First-principles data

TaMo5 (P-3m1), (11-20) surface, 8.9 Å film; DFT-PBEsol; calculated band gap Eg: 0.00 eV
Mg2YPd4Al (R-3m, no. 166); optB86b-vdW; N(E) within ~0.4 eV of EF: 0.401 states/eV per atom